TiCsSSe in #25
functional: PET-OMat-S (machine-learned potential)
frequency of the lowest Γ-point optical mode (negative values denote imaginary frequencies): 40.50 cm-1

Ba2AlNbO6 (barium aluminum niobium oxide) in #225
functional: DFT (LDA)
remark: doubtful
m_h* (harmonic average over directions): 1.006 m_0

NiKP3O9 in #146
functional: optB86b-vdW+U
net magnetization: 0.14 μB/atom

ordered In0.5Ga0.5Te in #6
functional: r2SCAN+D3(BJ)
calculated bandgap: 0.35 eV

PdPtGeSi in #26, +1.6% uniaxial strain along [001]
functional: DFT-r2SCAN
density of states within about 0.2 eV of the Fermi energy: 0.233 states/eV per atom
energy relative to the unstrained structure: 2.168 meV/atom
uniaxial stress σ (positive in tension): 2.643 GPa

Ta4AlC3 (tantalum aluminum carbide) in #194, +2.4% biaxial strain in the (0001) plane, other dimensions held
functional: DFT-r2SCAN
density of states within about 0.4 eV of the Fermi energy: 0.302 states/eV per atom
mean in-plane stress (negative in compression): 13.44 GPa

Ge5Si7 in #156
functional: GFN1-xTB (tight binding)
frequency of the lowest Γ-point optical mode (negative values denote imaginary frequencies): 40.39 cm-1

ordered Sn0.125Si0.875 in #8, +1.5% uniaxial strain along [100]
functional: DFT-r2SCAN
lattice parameter a: 14.87 Å
b-axis length: 3.918 Å
unit-cell parameter c: 6.815 Å
mass density: 2.991 g cm⁻³
mean NN distance: 2.388 Å
shortest Sn–neighbor distance in the first coordination shell: 2.513 Å

IrWO5 (iridium tungsten oxide) in #38
functional: DFT-r2SCAN
E_f: -1.49 eV per atom

ordered ZnS0.5Se0.5 in #115
functional: DFT-PBE
low-frequency dielectric constant: 10.1

TaNbAsP in Imm2, -2.4% biaxial strain in the (010) plane
functional: DFT-r2SCAN
calculated bandgap: 0.00 eV

intermetallic Fe3Pt4Ni5 in #47, +2.4% uniaxial strain along [001], other dimensions held
functional: DFT-PBEsol
density of states within about 0.4 eV of the Fermi energy: 0.964 states/eV per atom
spin polarisation near the Fermi level: -49.65 %
largest local magnetic moment (spin contribution): 3.035 Bohr magnetons
energy relative to the unstrained structure: 6.899 meV/atom
uniaxial stress σ (positive in tension): 7.415 GPa